formula & space group & system & functional & remark & highest Γ-point phonon frequency [cm^-1] \\
\hline
ordered InSb$_{0.75}$P$_{0.25}$ & P$\bar{4}$3m & - & MACE-MPA-0+D3(BJ) (machine-learned potential) & without LO-TO splitting & 288 \\
disilicon dinitride oxide & Cmc2$_{1}$ & +2% uniaxial strain along [001], other dimensions held & DFT (PBEsol) & without LO-TO splitting & 1057 \\
CsSbP$_{2}$O$_{8}$ & P$\bar{3}$ & - & DFT (PBEsol) & without LO-TO splitting & 1222 \\
PdPt$_{8}$Fe$_{7}$ & Cmmm & - & EAM (force field) & without LO-TO splitting & 240 \\
PbGeBi$_{2}$ & R3m & - & PET-MAD-S 1.6 (machine-learned potential) & doubtful: it relaxed to a cell whose proportions differ from the given one's by over 8%; without LO-TO splitting & 146 \\
ordered HgS$_{0.25}$Se$_{0.25}$Te$_{0.5}$ & R3m & - & Stillinger-Weber (force field) & without LO-TO splitting & 323 \\
ordered In$_{0.75}$Ga$_{0.25}$N & P3m1 & on the lattice of In3ScN4 & DFT (PBEsol) & without LO-TO splitting & 615 \\
Ir2Si & P63/mmc & at 20 GPa & DFT-LDA & without LO-TO splitting & 413 \\